Computed values

NbMoTi2O8 in C222, No. 21
functional: LAK
magnetic moment: 0.25 μB per atom

UFe2CSi in Cmcm, No. 63
functional: HSE06
magnetic moment: 0.39 μB per atom

double perovskite La2FeCoO6 (11-20) in R-3, No. 148, 8.2 Å film
functional: r2SCAN+rVV10
magnetic moment: 0.63 μB per atom

NpAl4 in Imma, No. 74
functional: PBEsol+D3(BJ)
remark: not the ground state
magnetic moment: 0.82 μB per atom

Rb2VF5 in Immm
functional: PBEsol
magnetic moment: 0.25 μB per atom

UFe2Si2 in I4/mmm, No. 139
functional: r2SCAN
magnetic moment: 0.30 μB per atom

UVMoO6 in Cm, No. 8
functional: r2SCAN
magnetic moment: 0.56 μB per atom

MnFePtAl3 in I4/mmm, No. 139
functional: r2SCAN
magnetic moment: 0.87 μB per atom

Pt4Ni3Ga (100) in I4/mmm, No. 139, 3.8 Å film
functional: PBEsol
magnetic moment: 0.43 μB per atom

Ti2V2C3 (010) in C2/m, No. 12, 6.0 Å film
functional: r2SCAN
magnetic moment: 0.23 μB per atom

Ir8Rh2Co in C2/m, (100) surface, 13.2 Å film
functional: PBEsol
magnetic moment: 0.14 μB per atom

Fe5Si3 in Im-3m, No. 229
functional: PBEsol
magnetic moment: 0.47 μB per atom
expt.: Fe5Si3 (D8_8 (Mn5Si3 type), P63/mcm): saturation moment per atom = 0.606 μB (0 K)

WMo2Cr in F-43m, No. 216
functional: r2SCAN
remark: doubtful
magnetic moment: 0.11 μB per atom

Ir2CoZn, (110) film, about 8 Å thick
functional: PBEsol
magnetic moment: 0.42 μB per atom

ZnCuSn2O6 in R3, No. 146
functional: PBEsol
magnetic moment: 0.10 μB per atom

LaFe2Si in R3m
functional: r2SCAN
magnetic moment: 0.79 μB per atom